Simulation summary

Ti-Rh compound Ti₂Rh (space group I4/mmm, no. 139), Pd_Rh defect, substituted fraction x = 1/9 by HSE06 (remark: doubtful) → substitutional energy 0.95 eV
tetragonal perovskite strontium hafnate, Bi_Hf defect, substituted fraction x = 1/8 by r²SCAN (remark: doubtful) → substitutional energy 9.35 eV